Simulation summary

1,3-dimethylimidazol-2-ylidene adsorbed on amorphous SiO2 with 2.1 OSiMe3 and 2.1 OH per nm², coverage 0.69 per nm², reacted: C5H9N2 (with H from the surface, unbound); HSE06-D3//r2SCAN+rVV10 (remark: not checked against measurements; one small patch, and a learned potential made the glass; the surface is metastable, as it has a lower form; other products may be lower); reactive adsorption energy from the gas (negative if exothermic): -1.60 eV
Si2H6 on an unpassivated Si(100) wafer surface, p(2×2) with buckled dimers, coverage 0.85 per nm², reacted: split into 2 × SiH3 (on Si), 1 Si-Si bond opened; HSE06-D3//r2SCAN+rVV10 (remark: the same calculation in r2SCAN+rVV10 missed its lab check; other products may be lower); reactive adsorption energy from the gas (negative if exothermic): -2.75 eV